Simulation summary

Q: What does harmonic transition-state theory on RPBE//rev-vdW-DF2 give for the reaction Cu(dmap)2* → Cu(CH3N(CH3)CH2CH(CH2)O)(dmap)* + H* on Al-terminated θ-CuAl2(001) precovered with 1.6 dmap per nm² (1.83 nm² cell, dmap: 1-dimethylamino-2-propoxide) (remark: the surface itself rearranges; the layer rearranges into a higher form than its reference, and a lower one may exist; may be too fast, as any rise to the separated fragments isn't counted)?
A: The common logarithm of the reaction probability per surface collision from the gas phase at 300 °C, layer blocking not included is -16.7.

Task: estimate the rev-vdW-DF2 result for the band of the O-H stretch of weakly hydrogen-bonded OH bonded to Hf and Si (one mode per cell) at the reacting site after the step O-H* + HfCl4 → O-HfCl3* + HCl on 4H-SiC(0001), with one OH on each top Si atom (1.0 nm² cell) (remark: not checked against measurements; an idealized termination; the product may have lower forms).
Answer: absolute IR intensity A per cell (E-field perpendicular to the surface) 1.1 km/mol

Q: What does RPBE on rescaled r²SCAN geometries give for an unsupported (110) film with a thickness of 1.18 nm, made of HfSi2 [Cmcm, orthorhombic] (20 atomic layers, both faces Si-terminated and cut 0.38 Å above the next Si layer) (remark: not checked against measurements)?
A: The excess energy with respect to bulk at 0 K with diamond-cubic silicon as the reference for surplus atoms is 0.243 eV atom⁻¹ and the excess energy per unit nominal surface area at 0 K with diamond-structure silicon as the reference for surplus atoms is 1.40 J/m^2.

Q: What does r²SCAN ΔSCF on r²SCAN+rVV10 geometries give for a surface Hf atom (bonded to 5 O and N, and to N of the adsorbate; 1.1 Å below the adsorbate-free surface's top heavy atom) beside intact adsorbed Hf(NMe2)4 on aminated monoclinic HfO2(001), with 3.8 bridging NH2 and 3.8 bridging OH per nm² (coverage 0.95 per nm²) (remark: its lab check passed, but had no case like this; the surface is metastable, as it has a lower form; at best metastable, as a reacted form is lower; less sure, as electrons probably drifted into a level that the hole pulls down; less sure for a transition metal in a compound)?
A: The Hf 4f7/2 binding energy shift relative to the substrate peak is -0.09 eV and the final-state (screening) contribution to the Hf 4f7/2 binding energy shift from the substrate line is -0.05 eV.

Q: What does r²SCAN+rVV10 give for hydroxylated MgO(111), with 13.1 bridging OH per nm², after adsorbing 8.7 HCl per nm² (0.92 nm² cell) (remark: a rebuilt layer, which a real surface needn't reach; from a provisional projection)?
A: The ⟨ICOHP⟩ of Cl–Mg bonds, added Cl bound to 1 Mg is -1.59 eV and the average Cl–Mg ICOBI of added Cl atoms coordinated to 1 Mg is 0.22.

Q: What does ωB97X-D3(BJ) give for the transition state of the gas-phase reaction Mo(N(CH3)2)4 + cyclo[NHSiH2NHSiH2] → Mo(cyclo[NSiH2NHSiH2])(N(CH3)2)3 + HN(CH3)2 (singlet path; second reactant: a molecular model of a silazane ring of two Si; surface modeled: silicon nitride)?
A: The magnitude of the imaginary wavenumber is 1162 cm⁻¹ and the Hirshfeld fragment charge (first reactant) is 0.19 e.

Task: estimate the DD-r²SCAN result for Li on Zn's site next to N on O's site in InGaZnO4 [P2/m] (with its cations ordered, on the O site with 2 Ga + 2 Zn neighbours at a mean 2.03 Å, net spin 1 μB at charge -1 and 0 μB at charge -2) (remark: the pair isn't bound at some charges).
Answer: ε(-/2-) − E_v 3.64 eV and E_c − ε(-/2-) 0.44 eV

Task: estimate the r²SCAN+rVV10//rev-vdW-DF2 result for breakdown of Ir(CH2CHCH2)(CO)3* into Ir(CH2CHCH2)(CO)2* and CO* on an Ir(211) surface carrying a preadsorbed O layer of 7.7 atoms per nm² (1.82 nm² cell) (remark: the same calculation in rev-vdW-DF2 missed its lab check on clean surfaces' barriers; an adsorbed state may be short-lived; it may split as it lands; the top lies below the separated reactants or products).
Answer: forward activation barrier from the adsorbed reactant -0.16 eV